Computed values

| Formula | Symmetry | System | Functional | Remark | Result |
|---|---|---|---|---|---|
| HfNb7C6Si2 | P3m1 | P substituting for C (site 2 of 6), 4.17% P | PBEsol | - | electronic density of states near the Fermi level (within about 0.4 eV) 0.401 states/eV per atom |
| WZnAl2 | I4/mmm | Ga substituting for Al, 1 in 18 | optPBE-vdW | - | ΔE_sub 0.38 eV |
| Cu4GaTe5 | Cm, No. 8 | neutral gallium antisite on the copper site (site 1 of 4), 30-atom simulation cell, with respect to the elemental phases | r²SCAN+SOC | doubtful: it includes the strain energy of another functional's geometry | formation energy E_f -0.79 eV |
| (010) ordered Ga0.5Al0.5BP2 surface | Cm, No. 8 | film thickness 8.7 Å | r²SCAN+D3(BJ)-ATM | - | theoretical Eg (direct) 1.107 eV |
| CuP2O4H4 | P21/c | neutral H interstitial, 44-atom cell | HSE06+D3(BJ) | - | theoretical largest energy gap near the Fermi level 2.120 eV; theoretical energy separation between the highest filled and lowest empty states 0.490 eV; net spin magnetisation per cell 3 μB; largest on-site spin moment 0.786 μB |
| K2NiF4-type Ca2SiO4 | I4/mmm | - | PBE0 | - | theoretical largest energy gap near the Fermi level 6.898 eV; theoretical energy separation between the highest filled and lowest empty states 6.898 eV |
| Zn5In2TeSe7 | Cm, No. 8 | - | PET-OMAD-S+D3(BJ) (machine-learned potential) | - | formation energy per atom -0.51 eV atom⁻¹ |
| NiAu4Sn10 | R-3m | (0001) surface, 19.9 Å film | WC | - | electronic density of states near the Fermi level (within about 0.2 eV) 0.462 states/eV per atom |